Calculated properties

Calculations on the P interstitial (P_i) in t-Te with HSE yield a distance from the P atom to its nearest neighbour, Te (charge +1) of 2.44 Å, a distance from the P atom to its nearest neighbour, Te (charge 0) of 2.41 Å and a distance from the P atom to its nearest neighbour, Te (charge -1) of 2.42 Å.